[PBE] Ag, (0001) film, about 7 Å thick, with gold in place of the outermost silver: WF = 5.16 eV
[PBEsol] La2SOTe [I-4m2]: maximum zone-centre vibrational frequency of the computational cell = 393.7 cm^-1
[LAK] CdI2-type NiTe₂, neutral Ni-on-Te antisite, Ni-rich environment, 27 atoms per supercell (remark: doubtful: it includes the strain energy of another functional's geometry): defect formation enthalpy ΔH_f = 0.69 eV
[optB88-vdW] Ge₂NbO₈Sc [I4̄], neutral Nb-on-Ge antisite (site 2 of 2), 24-atom supercell, elemental reference states (remark: doubtful: it includes the strain energy of another functional's geometry): defect formation enthalpy ΔH_f = -2.83 eV
[r²SCAN] rock-salt ZnO [Fm-3m], (110) surface, 15.1 Å film: ionization energy = 5.27 eV [measured: ZnO (P63mc): ionisation energy 7.92 eV]
[r²SCAN] theta-NTa(112̄0) surface, 13.2 Å thick layer: surface formation energy = 3.47 J/m2
[PBEsol] GaIn3O6 [Pm]: ΔE_f = -1.70 eV atom⁻¹
[PET-OMat-S (machine-learned potential)] Ga₉Ta₂Zr [C2/m]: atomic volume = 16.5 Å^3/atom
[PBEsol] Al₂GaO₆Sc [R3], neutral Ga monovacancy, simulation box of 40 atoms: calculated largest spacing between adjacent energy levels near the Fermi level = 4.346 eV, calculated occupied-unoccupied gap = 0.068 eV
[PBE] HfNi₂Si₂(100) surface [I4/mmm], 3.7 Å thick layer: density of states N(E) averaged over approximately E_F ± 0.2 eV = 0.604 states/eV per atom
[TPSS] C₂K₂Pt, (11-20) film, film thickness ~10 Å, plane indexed on the ordered lattice: ionization energy = 2.12 eV
[optB86b-vdW] hexagonal CrSi₂(0001) surface, 6.3 Å thick layer: surface formation energy = 2.22 J/m2